DFT results

Crystal & Space group & Case & Method & Remark & Result \\
\hline
amorphous InGaZnO4 of low density (5.24 g/cm³) & - & In atom (bonded to 5 O; 3.97 Å from the defect) at an O vacancy (charge +2; the missing O was bonded to 2 Ga and 1 Zn; nearest metals Ga at 2.3 Å, Ga at 2.8 Å, Zn at 3.4 Å and In at 4.0 Å) & DFT (r2SCAN) & such values missed their lab check, which had only other elements; a learned potential made the glass & quadrupole coupling C_Q of ¹¹⁵In 156 MHz; field-gradient asymmetry η 0.56 \\
reaction Cu(CF3C(O)CC(CF3)O)(vtms)* → Cu(vtms)* + CF3C(O)CC(CF3)O* on Cu(111) & - & vtms: vinyltrimethylsilane, SiC5H12 & harmonic transition-state theory on rev-vdW-DF2 & this method missed its lab check on barriers; a lower minimum than the products' lies just after the saddle; no saddle was found on the path & log10 of the backward rate constant in s⁻¹ (300 °C, per site at unit coverages) 13.1 \\
beta-silicon nitride & P6₃/m & gold in an interstitial position (Auᵢ), charge -1, atom: Au with 5 Si at 2.61 to 3.09 Å and 9 N at 2.65 to 2.92 Å, part of the defect & DFT (r2SCAN) & - & Bader charge of Au (ground state) -0.74 e \\
gas-phase abstraction Mo(PhEt)2 + H → Mo(cyclo[C(CH2CH2)CHCHCHCHCH])(PhEt) + H2 & - & PhEt: ethylbenzene & PW6B95-D3(BJ)//ωB97X-D3(BJ) & the same calculation in ωB97M-V missed its lab check on activation energies & activation enthalpy at 298 K (from separated reactants, doublet path) 33.3 kJ/mol \\
titanium monosilicide & Pnma & freestanding 0.73 nm (010) film, d = 4 ML, current parallel to [001], T = 300 K & DFT (r2SCAN) & not checked against measurements & ballistic conductance per width 2.58 G₀/nm; ballistic conductance per cross-sectional area 0.275 ×10¹⁵ S/m²; ratio to the bulk's ballistic conductance per area 1.19; ratio to the bulk's conductivity (at the same constant relaxation time) 0.710 \\
non-polar orthorhombic HfO₂ (space group Pbcn) & - & +2% biaxial strain relative to the polar phase's (001) plane, lowest-energy orientation for this phase & HSE06 on r²SCAN+rVV10 geometries & not checked against measurements & calculated band gap 6.10 eV \\
the gas-phase dissociation ZnEt(NiPr2) → Zn(NiPr2) + C2H5 & - & - & ωB97M-V//ωB97X-D3(BJ) & not checked against measurements & bond dissociation energy at 0 K 3.04 eV \\
amorphous In-Ga-Zn-O (In:Ga:Zn = 2:1:1) & - & O atom (neighbours Ga at 1.84 Å (which has 4 O), Zn at 2.01 Å (4 O), In at 2.10 Å (5 O); 2.46 Å from the defect) at an O vacancy (charge +2; the missing O was bonded to 2 In and 1 Zn; nearest metals In at 2.2 Å, Zn at 2.4 Å, In at 2.4 Å, In at 3.1 Å and Zn at 3.2 Å) & HSE06 ΔSCF on r²SCAN geometries & not checked against measurements; a learned potential made the glass; without the cell's charged background, about 0.2 eV higher per unit of positive charge & core-level O 1s binding-energy shift (relative to its element's mean in the defect-free film) 0.23 eV \\
Ru_2 cluster supported on a WS₂ monolayer & - & most stable structure located, not reacted with the substrate & rev-vdW-DF2 & the same calculation in r2SCAN+rVV10 missed its lab check; rests on an intact structure that is metastable against reacting with the surface; a cluster changed between flat and heaped in this method & binding energy per atom against isolated adatoms (positive if bound) 0.56 eV; energy to detach one atom as an isolated adatom 1.11 eV; energy per atom relative to the bulk metal 3.73 eV; binding energy per atom against free atoms (positive if bound) 3.43 eV \\
O3 adsorbed on Ru(0001) precovered with 0.6 cymene per nm² & - & 1.59 nm² cell, cymene: p-cymene & rev-vdW-DF2 & this method missed its lab check on clean surfaces; includes a transfer of charge that depends on the cell, and is probably overstated; an adsorbed state may be short-lived; only a state on top of the layer, and a chemisorbed one may have been missed; it may split as it lands & adsorption energy (negative if bound) -0.72 eV \\
polar Pca2₁ orthorhombic Hf₀.₅Zr₀.₅O₂ & - & (001) film, biaxial strain ε = +3%, one quasi-random cation arrangement in a Hf₁₆Zr₁₆O₆₄ cell & DFT-LDA & not checked against measurements & lattice constant a 5.354 Å; lattice constant b 5.147 Å; lattice constant c 4.920 Å \\
aqueous-phase rupture of the Si–O linkage in SiF₃-OGe(OH)₃, a cluster mimicking the oxide on SiGe, by HF in the presence of H₃O⁺ & - & 1 M pre-complexed etchant, +3 explicit H2O, associative route & ωB97M-V/C-PCM//B3LYP-D4 & this method missed its lab check; the change with temperature is unreliable & log10 of the Eyring rate per bond in s⁻¹ (80 °C, 1 mol/L of preassociated etchant) 2.2 \\
reaction of the F⁻ anion with Ge(GeH₃)₂(OH)–SiH₃ (model compound for SiGe) that cleaves the Ge–Si linkage in water & - & direct mechanism with no adduct intermediate, 3 additional explicit waters, etchant concentration 1 mol/L & ωB97M-V/SMD//B3LYP-D4 & this method missed its lab check; no saddle was found, so a constrained structure stands in for it & Gibbs energy of the first transition state relative to the separated reactants (Ge-F forms and Ge-Si breaks, 25 °C) 135.0 kJ/mol \\
ZrN & Fm-3m & Al migration by the vacancy mechanism, on Zr's site, paired with a vacancy of Zr & RPBE on r²SCAN geometries & the same calculation in r2SCAN missed its lab check & activation energy of diffusion at a fixed vacancy concentration 3.42 eV \\
gas-phase reaction ZnH(vinyl) → Zn + C2H4 & - & - & r²SCAN-D4//PBE0-D3(BJ) & not checked against measurements & reaction enthalpy at 298 K -13.6 kJ/mol \\
wurtzite Al0.67Sc0.33N with Y on 8.33% of the cation sites & - & (0001) film at +2% biaxial strain, one quasi-random Al28Sc16Y4N48 cell & DFT-LDA & the same calculation in r2SCAN+rVV10 missed its lab check & electromechanical coupling kt² 41.6 % \\
clean Si(100)-p(2×2) with buckled dimers & - & C atom (in C5MoO5; bonded to O and Mo; one of 5 alike) of reacted Mo(CO)6 (split into C5MoO5 (on Si) and CO (on Si)), surface coverage 0.85 nm⁻² & PBEsol ΔSCF on r²SCAN+rVV10 geometries & not checked against measurements; other products may be lower; less sure, as electrons probably drifted into a level that the hole pulls down & core-level C 1s binding-energy shift (relative to C bonded to O and Mo in gaseous hexacarbonylmolybdenum) -1.66 eV \\
surface-bound CH₃C(CH₃)N on silicon-terminated Mo₃Si(110) & - & - & rev-vdW-DF2 & - & net Bader charge on the adsorbate -0.77 e; work function change on adsorption (one adsorbate per 1.35 nm²) -0.65 eV; highest harmonic wavenumber of the adsorbate 3033 cm-1 \\
fluorinated β-Ga₂O₃(010) with 11.6×10¹⁴ F/cm² & - & reaction Ga(CH3)* + F* + CH4(g) → Ga(CH3)2* + HF(g) at a top Ga atom (originally bonded to 3 F and 2 O), surface area of 1.37 nm² per cell & RPBE//r²SCAN+rVV10 & not checked against measurements; a state may be metastable; the surface is metastable, as it has a lower form & reaction energy of the ligand's uptake 1.10 eV \\
second intermediate formed during Si–N scission of Si(NHSiH₃)₂(NH₂)-NHSiH₃ (Si3N4 cluster model) by aqueous H₃PO₄ & - & 3 further explicit waters, etchant at 1 mol/L, associative path; at this point: adduct & ωB97M-V/SMD//B3LYP-D4 & - & Si-N Wiberg bond order (bond to the leaving group) 0.43; intrinsic atomic orbital charge on the central Si 1.73 e; intrinsic atomic orbital charge on the leaving N -0.93 e; Si-O Wiberg bond order (new bond) 0.66 \\
bare molybdenum(110) & - & H2 adsorbed on a full inhibitor layer of 1,3-dimethylimidazol-2-ylidene (bound by IMe → C5H7N2* + ½ H2; 2.6 per nm²), A = 1.54 nm² per cell & r²SCAN+rVV10 & this method missed its lab check on layers' densities and losses & molecular adsorption energy (negative if bound) -0.09 eV \\
bare Pt(111) versus amorphous SiO2 with 4.1 OH per nm² & - & initial uptake of MoCl5 after the inhibitor 3-hexyne (100 Pa; a full layer wherever it stays), precursor at 10 Pa & transition-state theory on rev-vdW-DF2//r²SCAN+rVV10 (no better than guessing on published processes) & this method missed its lab check on sticking probabilities; first steps on ideal surfaces, not a film's selectivity; one patch of a glass that a learned potential made; the limits are for a further step that takes 1 s or no time; the slab has a lower form; this approach missed its lab check on selectivity; uptake on Pt(111) is rough; uptake on SiO2 may be too low & lower limit of log10 of the uptake rate on Pt(111) over that on SiO2 (250 °C) -22.5; lower limit of log10 of the uptake rate on Pt(111) over that on SiO2 (400 °C) -20.4; lower limit of log10 of the uptake rate on Pt(111) over that on SiO2 (550 °C) -19.1; upper limit of log10 of the uptake rate on Pt(111) over that on SiO2 (250 °C) -13.2; upper limit of log10 of the uptake rate on Pt(111) over that on SiO2 (400 °C) -10.4; upper limit of log10 of the uptake rate on Pt(111) over that on SiO2 (550 °C) -8.6 \\
aluminum nitride & - & carbon on the nitrogen site adjacent to boron on the aluminum site (CN–BAl), lowest-energy configuration for each charge state & DFT (r2SCAN) & not checked against measurements & transition level above valence band (0/-1) 1.50 eV; pressure coefficient of the transition level's height above the valence band (0/-1) 4 meV/GPa; pressure coefficient of the transition level's depth below the conduction band (0/-1) 38 meV/GPa \\
interstitial F in amorphous In-Ga-Zn-O with an In:Ga:Zn atomic ratio of 2:3:1 & - & total charge -1, fluoride configuration, F forming a 1.99 Å bond to Zn and a 2.22 Å bond to In & DFT (r2SCAN) & a learned potential made the glass & highest harmonic wavenumber of the defect's atoms, with the host held 354 cm-1; Bader charge of that F -0.79 e \\
Sn-doped Ge (Fd-3m, 8.1×10²⁰ cm⁻³, 1.85 at.% substitutional Sn) & - & neutral dopants arranged periodically, fixed undoped r2SCAN cell, without spin-orbit interaction, E_c evaluated at L & DFT (r2SCAN) & not checked against measurements & number of free carriers per dopant in the host's bands 0.00 \\
the reaction SiI3CH3* → CH3* + SiI3* on Si-terminated C49-TiSi2(021) (axes a < c < b) & - & - & harmonic transition-state theory on RPBE//rev-vdW-DF2 & a lower path, on which other bonds change too, may exist; only an estimate, as no saddle converged & log10 of the reaction probability per collision from the gas (300 °C) -16.7 \\
low quartz (silica) & - & native oxygen interstitial (Oᵢ), lowest-energy configuration for each charge state & DD-r²SCAN & the supercell may bias an open shell's anisotropy; not checked against measurements & lowest principal value of the elastic dipole (positive if it expands the crystal) (charge -1, Fermi level at the valence band top) -2.2 eV; middle principal value of the elastic dipole (positive if it expands the crystal) (charge -1, Fermi level at the valence band top) 1.1 eV; highest principal value of the elastic dipole (positive if it expands the crystal) (charge -1, Fermi level at the valence band top) 7.5 eV \\
cobalt disilicide & Fm3̄m & random substitution of silicon by germanium, concentration 9% on the silicon sublattice, 5.8 per 100 sites overall, frozen ions, orientationally averaged & r²SCAN + Kubo-Greenwood on PBEsol geometries & not checked against measurements; the extrapolation to zero broadening is over 20% unsure; may be somewhat high, as the method gives the perfect crystal a resistivity too & residual resistivity 1.4 μΩ cm; residual resistivity per defect concentration 0.24 μΩ cm per % of sites \\
Ir & Fm-3m & free-standing 1.24 nm diameter [110] nanowire, 23 atoms per repeat, 300 K, current along the wire & PBEsol on rescaled r²SCAN geometries & not checked against measurements; functionals differ widely on its moments; its moments gain little, and may vanish with more k-points & ballistic conductance 27.5 G₀; ballistic conductance per cross-sectional area 1.78 ×10¹⁵ S/m²; ratio to the bulk's ballistic conductance per area 0.873; ratio to the bulk's conductivity (at the same constant relaxation time) 0.528 \\
amorphous Al2O3 with 7.2 OH per nm² & - & reaction O-H* + WF6 → O-WF5* + HF, 1.11 nm² cell, gas at 10 Pa & transition-state theory on ωB97M-V//r²SCAN+rVV10 & r2SCAN+rVV10 missed its lab check on sticking probabilities; a higher saddle may lie on the way; includes a surface proton's move; one patch of a glass that a learned potential made; other bonds change too; the slab has a lower form & Arrhenius activation energy of the reaction from the adsorbed state (250 °C) 1.31 eV; log10 of the rate constant of the reaction from the adsorbed state in s⁻¹ (250 °C) 1.3 \\
indium arsenide & F4̄3m & ISF lying in the (111) plane, ε_xx = ε_yy = −2%, with x and y in the plane & DFT (r2SCAN) & not checked against measurements & fault energy 23.2 mJ/m² \\
amorphous In-Ga-Zn oxide (In:Ga:Zn = 2:1:2) & - & In atom (bonded to 5 O at 2.04 to 2.30 Å), defect-free, quenched sample 2 & LAK on r²SCAN geometries & such values missed their lab check, which had only other elements; a learned potential made the glass & quadrupole coupling C_Q of ¹¹⁵In -241 MHz \\